Crystal & Symmetry & System & Theory & Remark & Result & observed \\
\hline
Nb4VRu & P4/mmm & Cu substituting for Ru, 1 in 4 & r²SCAN & - & average DOS within approximately ±0.4 eV of the Fermi level 0.991 states/eV per atom & - \\
Sn$_4$PtS$_9$Se & Cm, no. 8 & Pb substituting for Sn (site 4 of 4), 25% Pb substitution & DD-RSH-CAM & - & calculated largest energy gap near the Fermi level 1.579 eV; calculated gap between the highest occupied and lowest unoccupied levels 1.579 eV & - \\
chalcopyrite CdSiAs$_2$ & - & - & GGA-PBEsol & - & calculated largest energy gap near the Fermi level 0.585 eV; calculated gap between the highest occupied and lowest unoccupied levels 0.585 eV & band gap = 1.6 eV \\
ordered Zn$_{0.75}$Cd$_{0.25}$S$_{0.25}$Se$_{0.25}$Te$_{0.5}$ & Amm2, no. 38 & - & SevenNet-l3i5 (machine-learned potential) & - & volume 27.2 Å³/atom & - \\
CaOBr & C2/m & - & rVV10 & - & volume 21.8 Å³/atom & - \\
Co-Ni-Ga compound Co$_2$NiGa$_3$ & P-3m1, no. 164 & - & GGA-PBEsol & - & lowest q = 0 optical phonon frequency ν$_{opt}$ (minus sign if imaginary) 67.30 cm-1 & - \\
Y$_8$SiSe$_3$S$_4$ & R-3m, no. 166 & I substituting for Se, 1/6 substitution & rMS-RPBEl & doubtful: it includes the strain energy of another functional's geometry & substitution energy E$_{sub}$ 2.57 eV & - \\
Sr3MnN3 & P63/m & P substituting for N, 1 in 12 & GGA-PBEsol & - & substitution energy E$_{sub}$ 0.95 eV & - \\
Mg$_2$InSbN$_4$ & Pmn2$_1$, no. 31 & Ge substituting for Sb, 1/4 substitution & r²SCAN & - & calculated largest energy gap near the Fermi level 1.525 eV; calculated gap between the highest occupied and lowest unoccupied levels 0.000 eV & - \\
La-Ir-Pd-Sn compound La$_3$IrPd$_2$Sn$_3$ & P-62m, no. 189 & - & PET-OMat-S (machine-learned potential) & - & volume 24.0 Å³/atom & - \\
NiSeS & R-3m & sheet, 1 layer & HSE06+D3(BJ) & - & average DOS within approximately ±0.2 eV of the Fermi level 0.325 states/eV per atom & - \\
sodium manganese tin selenide (Na$_2$MnSnSe$_4$) & I-4, no. 82 & - & r²SCAN+rVV10 & doubtful: it relaxed to a cell whose proportions differ from the given one's by over 8% & calculated largest energy gap near the Fermi level 1.552 eV; calculated gap between the highest occupied and lowest unoccupied levels 1.552 eV & - \\
Y8CN3 & R-3m & Hf substituting for Y (next to 3 N), 1 in 32 & GGA-PBEsol & - & substitution energy E$_{sub}$ 0.27 eV & - \\
lead cadmium sulfide (Pb$_4$CdS$_5$) & Immm, no. 71 & - & HSE & - & calculated lowest direct band-gap energy E$_{dir}$ 1.264 eV; hole effective mass m$_h$* harmonically averaged over directions 0.304 mₑ & - \\
strontium ruthenium oxide (Sr$_2$Ru$_3$O$_8$) & C2/m, no. 12 & (110) face, 5.4 Å thin film & AM05 & - & net spin moment 0.06 μB/atom & - \\
NbW7 & P4/mmm & Hf substituting for Nb, 1 in 4 & HSE & - & average DOS within approximately ±0.4 eV of the Fermi level 0.310 states/eV per atom & - \\
Si5C & P-4m2 & - & GGA-PBEsol & - & average DOS within approximately ±0.4 eV of the Fermi level 0.071 states/eV per atom & - \\
Ti2TaRu6Al3 & P-3m1 & neutral Ti vacancy, 36-atom cell & GGA-PBEsol & - & average DOS within approximately ±0.4 eV of the Fermi level 0.703 states/eV per atom & - \\
BaZnSeS & P2/m & - & optB88-vdW & - & volume 33.1 Å³/atom & - \\
Ni-Ag-In compound Ni$_5$AgIn$_9$ & P31m, no. 157 & - & SOGGA & - & average DOS within approximately ±0.4 eV of the Fermi level 0.321 states/eV per atom & - \\
Ga$_4$N$_2$AsSb & P-4m2, no. 115 & neutral Ga-on-Sb antisite, 32-atom supercell & r²SCAN+SOC & doubtful & average DOS within approximately ±0.4 eV of the Fermi level 0.177 states/eV per atom & - \\
Y3NiIn3Sn2 & P-62m & (10-10) surface, 6.5 Å film & mBEEF & - & average DOS within approximately ±0.2 eV of the Fermi level 0.521 states/eV per atom & - \\
Ir-Co-Pt compound IrCo$_4$Pt & P-3m1, no. 164 & (10-10) face, 6.8 Å thin film & GGA-PBEsol & - & WF 4.97 eV & - \\
barium tin sulfide (BaSnS$_3$) & Pnma, no. 62 & (001) face, 14.5 Å thin film & GGA-PBEsol & - & valence band maximum below the vacuum level 4.79 eV & - \\
ordered Sr$_{0.5}$Ca$_{0.5}$Mg$_2$Al$_2$N$_4$ & P1, no. 1 & - & GGA-PBEsol & - & volume 12.1 Å³/atom & - \\
CuHg$_2$GaTe$_3$S & Cm, no. 8 & - & TM & doubtful: it includes the strain energy of another functional's geometry & mixing energy relative to CuHg$_2$GaS$_4$ and CuHg$_2$GaTe$_4$ in the I-42m structure 14.74 meV per atom & - \\
barium lanthanum zirconium nitride (BaLaZr$_2$N$_5$) & P4/mmm, no. 123 & - & PET-MAD-S 1.6 (machine-learned potential) & - & volume 16.2 Å³/atom & - \\
Pb$_3$ZnSSe$_3$ & Amm2, no. 38 & - & PET-OMAD-S (machine-learned potential) & - & volume 26.9 Å³/atom & - \\
calcium lanthanum hafnium oxide (CaLa$_2$HfO$_6$) & P2$_1$/c, no. 14 & - & SevenNet-l3i5 (machine-learned potential) & - & formation energy -3.43 eV/atom & - \\
Ta-Mo-Mn-Ru compound TaMo$_5$Mn$_2$Ru$_4$ & I4mm, no. 107 & - & r²SCAN+rVV10 & doubtful: it includes the strain energy of another functional's geometry & formation energy 0.15 eV/atom & - \\
Ta4C2SbAs & P-6m2 & (11-20) surface, 8.3 Å film & HSE12s & - & calculated band gap 0.00 eV & - \\
Zr-Pd-Ni-Al compound Zr$_2$Pd$_3$NiAl$_2$ & P3m1, no. 156 & - & r²SCAN & - & formation energy -0.79 eV/atom & - \\